Simulation summary

DFT-HSE06 predicts that ordered Ge0.5Si0.5S2 in I-4, no. 82 has a calculated smallest direct gap of 3.78 eV.

DFT-HSE06 predicts that Al2SrSiO3N2 in P212121, no. 19 has a calculated smallest direct gap of 5.29 eV.